Computed values

compound  system  method  remark  interatomic distance between the newly bonded Ge and I atoms in the product [angstrom]  interatomic distance between the newly bonded Ge and H atoms in the product [angstrom]
Ge(110) with a monolayer of H (one on each outermost Ge atom)  etch step (*Ge)(*GeH)2GeI + HI(g) → (*GeH)2GeI2 + *GeH (HI breaking the Ge-Ge back bond), periodic slab with a lateral area of 1.36 nm²  r2SCAN+rVV10  other bonds change too  2.56  1.55